First-principles data

GaNaP in No. 12
functional: r²SCAN+rVV10
elongation of the equilibrium crystal habit: 1.22
equilibrium morphology flatness: 1.513
relative area of the most exposed facet family in the Wulff construction: 38 %
mean surface energy of the equilibrium morphology: 0.50 J m⁻²
energy of formation of a 5 nm nanocrystal: -0.397 eV/atom
degree of sphericity of the equilibrium crystal habit: 0.84

Co6AlSi in P4/mmm
functional: r2SCAN
elongation of the equilibrium crystal habit: 1.002
equilibrium morphology flatness: 1
mean surface energy of the equilibrium morphology: 2.19 J m⁻²
energy of formation of a 5 nm nanocrystal: -0.047 eV/atom
degree of sphericity of the equilibrium crystal habit: 0.93

Ru4Sc11 in No. 225
functional: r2SCAN
elongation of the equilibrium crystal habit: 1
equilibrium morphology flatness: 1
relative area of the most exposed facet family in the Wulff construction: 40 %
mean surface energy of the equilibrium morphology: 1.514 J m⁻²
energy of formation of a 5 nm nanocrystal: -0.181 eV/atom
degree of sphericity of the equilibrium crystal habit: 0.97

FeHf2Si2 in No. 12
functional: r²SCAN+rVV10
elongation of the equilibrium crystal habit: 1.02
equilibrium morphology flatness: 1.08
relative area of the most exposed facet family in the Wulff construction: 16 %
mean surface energy of the equilibrium morphology: 2.413 J m⁻²
energy of formation of a 5 nm nanocrystal: -0.473 eV/atom
degree of sphericity of the equilibrium crystal habit: 0.96

BiIn4Te3 in I4/mmm
functional: r²SCAN+rVV10
elongation of the equilibrium crystal habit: 1
equilibrium morphology flatness: 1.039
mean surface energy of the equilibrium morphology: 0.45 J m⁻²
energy of formation of a 5 nm nanocrystal: -0.204 eV/atom
degree of sphericity of the equilibrium crystal habit: 0.92

Mn2CuF9 in No. 164
functional: r2SCAN
elongation of the equilibrium crystal habit: 1.01
equilibrium morphology flatness: 1
mean surface energy of the equilibrium morphology: 0.363 J m⁻²
energy of formation of a 5 nm nanocrystal: -2.448 eV/atom

YMoF6 in R-3
functional: r²SCAN+U
elongation of the equilibrium crystal habit: 1
equilibrium morphology flatness: 1.15
mean surface energy of the equilibrium morphology: 0.74 J m⁻²
energy of formation of a 5 nm nanocrystal: -3.482 eV/atom

Ag4Mg2Sr in No. 139
functional: r²SCAN+rVV10
elongation of the equilibrium crystal habit: 1
equilibrium morphology flatness: 1.04
relative area of the most exposed facet family in the Wulff construction: 39 %
mean surface energy of the equilibrium morphology: 0.975 J m⁻²
energy of formation of a 5 nm nanocrystal: -0.051 eV/atom
degree of sphericity of the equilibrium crystal habit: 0.97

Co4MnVSi2 in No. 166
functional: r2SCAN
elongation of the equilibrium crystal habit: 1
equilibrium morphology flatness: 1.04
mean surface energy of the equilibrium morphology: 2.46 J m⁻²
energy of formation of a 5 nm nanocrystal: -0.272 eV/atom
degree of sphericity of the equilibrium crystal habit: 0.94

InNb2B in No. 194
functional: r2SCAN
elongation of the equilibrium crystal habit: 1
equilibrium morphology flatness: 1.04
relative area of the most exposed facet family in the Wulff construction: 36.9 %
mean surface energy of the equilibrium morphology: 2.15 J m⁻²
energy of formation of a 5 nm nanocrystal: -0.189 eV/atom
degree of sphericity of the equilibrium crystal habit: 0.93

Ta2MgN4 in No. 63
functional: r²SCAN+rVV10
elongation of the equilibrium crystal habit: 1.027
equilibrium morphology flatness: 1.05
relative area of the most exposed facet family in the Wulff construction: 30 %
mean surface energy of the equilibrium morphology: 1.90 J m⁻²
energy of formation of a 5 nm nanocrystal: -1.094 eV/atom
degree of sphericity of the equilibrium crystal habit: 0.92

Zr5Sc3N8 in No. 166
functional: r2SCAN
elongation of the equilibrium crystal habit: 1
equilibrium morphology flatness: 1
relative area of the most exposed facet family in the Wulff construction: 100 %
mean surface energy of the equilibrium morphology: 1.52 J m⁻²
energy of formation of a 5 nm nanocrystal: -1.894 eV/atom

GaFeBi2O6 in No. 1
functional: r²SCAN+U
elongation of the equilibrium crystal habit: 1.07

Sc4TiN4 in I4/m
functional: r2SCAN
elongation of the equilibrium crystal habit: 1
equilibrium morphology flatness: 1.07
relative area of the most exposed facet family in the Wulff construction: 63 %
mean surface energy of the equilibrium morphology: 1.46 J m⁻²
energy of formation of a 5 nm nanocrystal: -1.719 eV/atom
degree of sphericity of the equilibrium crystal habit: 0.83

PbHgSr in No. 186
functional: r²SCAN+rVV10
elongation of the equilibrium crystal habit: 1
equilibrium morphology flatness: 1.162
mean surface energy of the equilibrium morphology: 0.72 J m⁻²
energy of formation of a 5 nm nanocrystal: -0.429 eV/atom
degree of sphericity of the equilibrium crystal habit: 0.93

Lu2Fe2Ge2C in C2/m
functional: r2SCAN
elongation of the equilibrium crystal habit: 1.13
equilibrium morphology flatness: 1.21
relative area of the most exposed facet family in the Wulff construction: 29 %
mean surface energy of the equilibrium morphology: 1.46 J m⁻²
energy of formation of a 5 nm nanocrystal: -0.356 eV/atom
degree of sphericity of the equilibrium crystal habit: 0.90

Ba2GeSe in No. 63
functional: r²SCAN+rVV10
elongation of the equilibrium crystal habit: 1.11
equilibrium morphology flatness: 1.27
relative area of the most exposed facet family in the Wulff construction: 59 %
mean surface energy of the equilibrium morphology: 0.45 J m⁻²
energy of formation of a 5 nm nanocrystal: -1.387 eV/atom

Ni2TaAl in Fm-3m
functional: r2SCAN
elongation of the equilibrium crystal habit: 1
equilibrium morphology flatness: 1
mean surface energy of the equilibrium morphology: 2.262 J m⁻²
energy of formation of a 5 nm nanocrystal: -0.239 eV/atom
degree of sphericity of the equilibrium crystal habit: 0.94

SnAg4 in No. 87
functional: r²SCAN+rVV10
elongation of the equilibrium crystal habit: 1.02
equilibrium morphology flatness: 1
mean surface energy of the equilibrium morphology: 1.037 J m⁻²
energy of formation of a 5 nm nanocrystal: 0.159 eV/atom
degree of sphericity of the equilibrium crystal habit: 0.95

Hf3GaN2 in No. 194
functional: r2SCAN
elongation of the equilibrium crystal habit: 1.34
equilibrium morphology flatness: 1
relative area of the most exposed facet family in the Wulff construction: 49 %
mean surface energy of the equilibrium morphology: 1.88 J m⁻²
energy of formation of a 5 nm nanocrystal: -1.214 eV/atom
degree of sphericity of the equilibrium crystal habit: 0.93

OsNb2Ti8 in No. 12
functional: r2SCAN
elongation of the equilibrium crystal habit: 1.07
equilibrium morphology flatness: 1.03
relative area of the most exposed facet family in the Wulff construction: 14.6 %
mean surface energy of the equilibrium morphology: 2.12 J m⁻²
energy of formation of a 5 nm nanocrystal: 0.149 eV/atom
degree of sphericity of the equilibrium crystal habit: 0.96

In2CuLiTe4 in No. 82
functional: r²SCAN+rVV10
elongation of the equilibrium crystal habit: 1.15
equilibrium morphology flatness: 1
relative area of the most exposed facet family in the Wulff construction: 47 %
mean surface energy of the equilibrium morphology: 0.47 J m⁻²
energy of formation of a 5 nm nanocrystal: -0.415 eV/atom
degree of sphericity of the equilibrium crystal habit: 0.93

tetragonal barium dioxide
functional: r2SCAN
elongation of the equilibrium crystal habit: 1
equilibrium morphology flatness: 1.43
relative area of the most exposed facet family in the Wulff construction: 58 %
mean surface energy of the equilibrium morphology: 0.43 J m⁻²
energy of formation of a 5 nm nanocrystal: -2.020 eV/atom
degree of sphericity of the equilibrium crystal habit: 0.79

Pm3Si5 in Fdd2
functional: r2SCAN
remark: with most of the surface rearranged
elongation of the equilibrium crystal habit: 1.01
equilibrium morphology flatness: 1.14
relative area of the most exposed facet family in the Wulff construction: 42 %
mean surface energy of the equilibrium morphology: 1.01 J m⁻²
energy of formation of a 5 nm nanocrystal: -0.565 eV/atom
degree of sphericity of the equilibrium crystal habit: 0.94